Computed values

With optB88-vdW, we obtain for zirconium-site tungsten (W_Zr) in C15 ZrCo2 (space group Fd-3m, #227) (1 out of 8) a density of states within about 0.4 eV of the Fermi energy of 1.331 states/eV per atom.
With HSE06 hybrid DFT, we obtain for F substituting for C (6-fold site) in rhombohedral Al4C3 (space group R-3m) (1 in 21) (remark: doubtful: it includes the strain energy of another functional's geometry) a substitution energy E_sub of -0.57 eV.
With mBEEF, we obtain for Mg5Au6Ga (space group C2/m, #12) (remark: doubtful) a density of states within about 0.4 eV of the Fermi energy of 0.315 states/eV per atom.
Calculations on copper-site gold (Au_Cu) (site 2 of 3) in TiCu3Zn4 (space group P4/mmm, #123) (1 out of 12) with BEEF-vdW (remark: doubtful: it includes the strain energy of another functional's geometry) yield a substitution energy E_sub of -0.26 eV.
Calculations on the (0 1 0) Rb2TiF5 surface (space group Immm, #71) (15.8 Å thick film) with DFT-LDA yield a net spin moment of 0.12 μB/atom.
Calculations on boron-site gallium (Ga_B) in Sc2Ni6B (space group Fm-3m, #225) (1 out of 4) with r2SCAN meta-GGA yield a substitution energy E_sub of 1.46 eV.
Calculations on Si3Ge5 (space group Cm) with DFT-LDA (remark: doubtful: the gap is so narrow that the bands may be crossed or inverted) yield a computed E_g of 0.12 eV.
With DD-RSH-CAM, we obtain for neutral antisite tellurium on the selenium sublattice (Te_Se) (site 1 of 3) in Pb3CdSe3Te (space group R3m, #160) (32-atom supercell) a computed maximum gap around the Fermi energy of 0.890 eV and a computed electronic gap between occupied and empty levels of 0.890 eV.
Calculations on germanium-site tin (Sn_Ge) (site 3 of 6) in Ge6Si3C (space group Cm, #8) (1 out of 18) with r2SCAN+SOC (remark: doubtful: it includes the strain energy of another functional's geometry) yield a substitution energy E_sub of 0.74 eV.
With r2SCAN meta-GGA, we obtain for a neutral molybdenum interstitial (Mo_i) in MoPO4 (space group Cmcm, #63) (48 atoms per supercell, pure elements as reference) (remark: not the ground state; doubtful) a formation energy of 5.08 eV.
Calculations on a sheet of Hf2Pt2S3Se5 with r2SCAN meta-GGA (remark: doubtful) yield an ionization potential of 5.81 eV.
With r2SCAN meta-GGA, we obtain for Pb4GeTe5 (space group I4) a mean atomic volume of 33.7 Å3/atom.
Calculations on the (1 1 0) BaYPt2 surface (space group P4/mmm, #123) (10.1 Å thick film) with MS-PBEl yield an E_vac − E_F of 2.37 eV.
With DFT-LDA, we obtain for the (001) surface of TaRh2 (space group I41/amd) (12.0 Å film) a density of states within about 0.2 eV of the Fermi energy of 0.590 states/eV per atom.
With r2SCAN meta-GGA, we obtain for copper-site platinum (Pt_Cu) (6-fold site) in LaCu7O12 (space group Im-3, #204) (1 out of 14) a density of states within about 0.4 eV of the Fermi energy of 0.424 states/eV per atom.
With r2SCAN meta-GGA, we obtain for the (1 1 0) full-Heusler HfNi2Sn surface (space group Fm-3m, #225) (4.4 Å thick film) a density of states within about 0.2 eV of the Fermi energy of 0.737 states/eV per atom.